Simulation summary

| Formula | Case | Theory | Remark | Hf 4f7/2 BE (vs. E_vac of the adsorbate-free surface, one-point calibration to experiment) [eV] |
|---|---|---|---|---|
| aminated monoclinic HfO2(001), with 3.8 bridging NH2 and 3.8 bridging OH per nm² | surface Hf atom (bonded to 5 O and N, and to N of the adsorbate; 1.2 Å below the adsorbate-free surface's top heavy atom) beside intact adsorbed pyridine, coverage 0.95 per nm² | PBEsol ΔSCF on r2SCAN+rVV10 geometries | its lab check passed, but had no case like this; the surface is metastable, as it has a lower form; its calibration, in a metal, may not carry over; less sure for a transition metal in a compound | 20.29 |